Calculated properties

| Crystal | Symmetry | Method | Result |
|---|---|---|---|
| Ag3 Ga2 La1 | Cmmm | r²SCAN | nearest-neighbour Ag–Ga distance 2.74 Å; d_NN(Ga–Ga) 2.74 Å; nearest-neighbour La–Ag distance 3.17 Å |
| Cs2 Hg2 I4 Sn1 | I4/mmm | r2SCAN+rVV10 | principal component of the electric field gradient at the cesium site 2.94 ×10²¹ V/m²; electric field gradient asymmetry η at the cesium nucleus 0.00; abs(C_Q) for Cs 0.244 MHz; highest Cs NQR frequency 0.052 MHz; principal component of the electric field gradient at the tin site -10.1 ×10²¹ V/m²; electric field gradient asymmetry η at the tin nucleus 0.00 |
| Mg2 Pd1 Sn1 | P6₃/mmc | r²SCAN | unscreened plasma frequency 4.71 eV; RMS Fermi velocity 8.73 ×10⁵ m/s; bulk resistivity × electron mean free path 21.0 ×10⁻¹⁶ Ω m²; lowest Drude plasma frequency 2.64 eV; max. plasma freq. 5.45 eV; resistivity scaling figure of merit ρλ for the best axis 16.0 ×10⁻¹⁶ Ω m² |
| Ca1 Cu1 Ir1 Si2 | I4̄m2 | r²SCAN | V/N 16.4 Å³/atom |
| Bi1 Nb2 Ti1 | Cmcm | r²SCAN | unscreened plasma frequency 2.38 eV; RMS Fermi velocity 2.28 ×10⁵ m/s; bulk resistivity × electron mean free path 22.8 ×10⁻¹⁶ Ω m²; lowest Drude plasma frequency 1.88 eV; max. plasma freq. 2.78 eV; resistivity scaling figure of merit ρλ for the best axis 17.9 ×10⁻¹⁶ Ω m² |
| Cu2 Ge2 U1 | I4/mmm | r²SCAN | mean Bader basin volume V_Bader of U 21.7 Å³; mean Bader basin volume V_Bader of Cu 13.6 Å³; mean Bader basin volume V_Bader of Ge 18.3 Å³ |
| In2 Mg1 Sr3 | Cmmm | r²SCAN | reflectance at 450 nm 61 %; reflectance at 550 nm 60 %; reflectance at 633 nm 60 %; reflectance at 650 nm 59 % |
| ZnScInTe3 | Cmcm | HSE | theoretical VBM–CBM gap 1.12 eV |